crystal  symmetry  system  theory  off-centre shift of zinc relative to the lattice site [Å]
C  Fd-3m  Zn on C's site, charge -2  r2SCAN meta-GGA  0.00
4H-SiC  P63mc  Zn(C) center, 4H, C(h) site, neutral charge state, 2 unpaired electrons  r2SCAN meta-GGA  0.07